{"compound": "rhombohedral LaAl₃O₆", "space_group": "R3, no. 146", "method": "PBE", "calculated smallest direct gap [eV]": 4.614}
{"compound": "LuYAl2O6", "space_group": "Fm-3m", "method": "MACE-MPA-0 (machine-learned potential)", "arithmetic mean of the Voigt and Reuss shear moduli [GPa]": 137.4, "E_VRH [GPa]": 334.3, "elastic stiffness constant C11 [GPa]": 367.1, "elastic stiffness constant C12 [GPa]": 111.7, "elastic stiffness constant C44 [GPa]": 144.2}
{"compound": "monoclinic TiGa₂AlP₄", "space_group": "Pm, no. 6", "system": "on the lattice of InGa2AlP4", "method": "r2SCAN", "magnetization M [Bohr magnetons per atom]": 0.13}
{"compound": "rhombohedral PdCo", "space_group": "R-3m, no. 166", "method": "PBE", "remark": "not the ground state", "V/N [Å3/atom]": 13.4}
{"compound": "orthorhombic Mn₂PAs", "space_group": "Pmn2₁, no. 31", "system": "+3% biaxial strain in the (001) plane", "method": "MACE-MPA-0 (machine-learned potential)", "E(ε) − E(0) [meV/atom]": 13.77, "avg. in-plane stress (+ = tension) [GPa]": 5.239}
{"compound": "orthorhombic NaFeHf₂O₆", "space_group": "Amm2, no. 38", "method": "WC", "remark": "not the ground state; doubtful: it includes the strain energy of another functional's geometry", "E_f [eV/atom]": -2.41}
{"compound": "rhombohedral Ag₂TaNbO₆", "space_group": "R3, no. 146", "method": "SevenNet-0 (machine-learned potential)", "bulk modulus B [GPa]": 124}
{"compound": "Cu", "method": "r2SCAN", "elastic stiffness constant C44 [GPa]": 91.27, "ν (Hill average)": 0.341, "longitudinal wave speed cL in a polycrystal [km/s]": 5.077, "transverse elastic wave velocity in the polycrystal [km/s]": 2.492, "Debye temperature from elastic constants [K]": 369.3, "experiment": "C44 75.5 GPa (fcc, single crystal, 298 K), Poisson's ratio 0.355 (polycrystal, 300 K), longitudinal speed of sound 4.86 km/s (298 K, isotropic average from elastic moduli), transverse speed of sound 2325 m/s, or 2.325 km/s (293 K), Debye temperature 315 K (3-layer polytype, calorimetric, Debye curve matched to heat capacity at half of 3R)"}
{"compound": "tetragonal Ge₂STe", "space_group": "P4/mmm, no. 123", "method": "r2SCAN", "remark": "doubtful: it includes the strain energy of another functional's geometry", "E_f [eV/atom]": 0.01}
{"compound": "tetragonal Sr₂FeNbO₆", "space_group": "P4/mmm, no. 123", "system": "on the lattice of Ba2FeNbO6", "method": "r2SCAN", "DOS within ~0.2 eV of EF [states/eV per atom]": 0.145, "spin polarization around the Fermi energy [%]": -60.16, "largest atomic spin magnetic moment [μ_B]": 4.030}
{"compound": "3C-SiC", "system": "-1% biaxial strain in the (111) plane", "method": "EDIP (force field)", "E(ε) − E(0) [meV/atom]": 3.351, "avg. in-plane stress (+ = tension) [GPa]": -5.238}
{"compound": "tetragonal Mg₄CuO₅", "space_group": "I4/mmm, no. 139", "method": "PBE", "V/N [Å3/atom]": 9.8}
{"compound": "monoclinic RbCuH₂O₂", "space_group": "C2, no. 5", "method": "r2SCAN", "calculated smallest direct gap [eV]": 2.817}
{"compound": "Ag2Cu3AuSn2", "space_group": "Pm", "system": "-0.5% biaxial strain in the (001) plane", "method": "CHGNet 0.3.0 (machine-learned potential)", "remark": "doubtful: it relaxed to a cell whose proportions differ from the given one's by over 8%", "E(ε) − E(0) [meV/atom]": 0.195, "avg. in-plane stress (+ = tension) [GPa]": -0.315}
{"compound": "hexagonal Sc₂In", "space_group": "P6₃/mmc, no. 194", "method": "PBEsol", "E_f [eV/atom]": -0.42}
{"compound": "tetragonal La₂ZnSnO₆", "space_group": "P4/mmm, no. 123", "method": "PBE", "remark": "doubtful: it includes the strain energy of another functional's geometry", "E_f [eV/atom]": -2.19}
{"compound": "trigonal Ga₄Te₂SeS", "space_group": "P3m1, no. 156", "system": "P3m1 order with 12% unlike pairs", "method": "PBE+D3(BJ)", "calculated density [g/cm^3]": 5.089, "⟨dNN⟩ [Å]": 2.494, "a-axis length [Å]": 3.892, "unit cell dimension c [Å]": 32.10}
{"compound": "rhombohedral In₂Ga₃PSb₄", "space_group": "R3m, no. 160", "system": "-1% biaxial strain in the (10-10) plane", "method": "WC", "remark": "doubtful: the k-mesh, or the interpolation on it, may be too coarse", "DOS within ~0.2 eV of EF [states/eV per atom]": 0.078}
{"compound": "monoclinic TiTaGe₂Si₂", "space_group": "C2, no. 5", "method": "rSCAN", "remark": "doubtful: it includes the strain energy of another functional's geometry", "E_f [eV/atom]": -0.37}
{"compound": "trigonal Hf₃SiNb₂N₆", "space_group": "P-3m1, no. 164", "system": "+1% uniaxial strain along [11-20]", "method": "PET-OMat-S (machine-learned potential)", "E(ε) − E(0) [meV/atom]": 0.612, "σ_uniaxial (tensile > 0) [GPa]": 1.720}
{"compound": "PtTe₂", "system": "nanosheet", "method": "HSEsol", "electron affinity (EA) [eV]": 4.08}
{"compound": "beta-Si3N4", "space_group": "P63/m", "system": "-1.5% uniaxial strain along [0001], other dimensions held", "method": "GFN1-xTB (tight binding)", "conduction-band effective mass [mₑ]": 1.22, "experiment": "Si3N4 (amorphous): electron mass 0.5 m_e (film, approximate value)"}
{"compound": "PdSeO4", "space_group": "C2/c", "system": "+1.2% shear strain between [100] and [010]", "method": "PBE0@PBE", "calculated smallest direct gap [eV]": 4.047}
{"compound": "SnSi7", "space_group": "P-43m", "method": "PBEsol", "V/N [Å3/atom]": 21.6}
{"compound": "rhombohedral ScInGaAlS₆", "space_group": "R3, no. 146", "system": "-0.5% biaxial strain in the (11-20) plane", "method": "PBE", "V/N [Å3/atom]": 20.0}
{"compound": "monoclinic CuInW₂O₈", "space_group": "C2/c, no. 15", "system": "-0.5% biaxial strain in the (001) plane", "method": "PBEsol", "E(ε) − E(0) [meV/atom]": 0.449, "avg. in-plane stress (+ = tension) [GPa]": -0.999}
{"compound": "orthorhombic SiGe", "space_group": "Ama2, no. 40", "system": "+4.5% shear strain between [001] and [010]", "method": "PBE0", "calculated energy band gap [eV]": 1.42, "experiment": "Si0.5Ge0.5 (alloy, amorphous): optical gap 1.43 eV (film, hydrogenated a-Si,Ge:H, about 50 at.% Ge, magnetron sputtered, Tauc plot)"}
{"compound": "tetragonal Sr₃HfRuO₇", "space_group": "I4mm, no. 107", "system": "+0.8% biaxial strain in the (001) plane", "method": "MACE-MPA-0 (machine-learned potential)", "E(ε) − E(0) [meV/atom]": 1.338, "avg. in-plane stress (+ = tension) [GPa]": 1.849}
{"compound": "cubic YB₆", "space_group": "Pm-3m, no. 221", "method": "PBEsol", "calculated density [g/cm^3]": 3.768, "⟨dNN⟩ [Å]": 1.817, "a-axis length [Å]": 4.077, "mean bond length between the Y site and its 24 nearest neighbours [Å]": 2.995, "experiment": "density 3.72 g/cm³ (cubic, theoretical density), a = 4.102 Å (polycrystal)"}
{"compound": "Cs2SbNbO6", "space_group": "P4/mmm", "method": "PBE", "lowest zone-center optical phonon frequency (negative if imaginary) [cm⁻¹]": -366.4}
{"compound": "Cu3Al2", "space_group": "C2/m", "method": "PBEsol", "a-axis length [Å]": 8.629, "unit cell dimension b [Å]": 2.908, "unit cell dimension c [Å]": 6.324, "calculated density [g/cm^3]": 6.392, "⟨dNN⟩ [Å]": 2.526, "β angle of the conventional unit cell [°]": 126.8, "experiment": "Cu3Al2 (δ): density 6.25 g/cm³"}
{"compound": "monoclinic Cd₈Se₃Te₅", "space_group": "Pm, no. 6", "system": "-3.6% uniaxial strain along [010]", "method": "r2SCAN", "E(ε) − E(0) [meV/atom]": 6.050, "σ_uniaxial (tensile > 0) [GPa]": -1.574}